{"compound": "wurtzite gallium nitride", "system": "B(Ga)–Be(i) complex, charge +1, spin 1/2, about Cs symmetry, nucleus: Ga with 4 N at 1.93 to 2.08 Å, 2.5 Å from the atom with the most spin, mean of 2 alike", "method": "DD-PBE0 on HSE06 geometries", "remark": "this charge is never the stable one", "quadrupole coupling eQVzz/h of ⁶⁹Ga [MHz]": 30.4, "net spin on the atom (in its Voronoi cell) [electrons]": 0.037}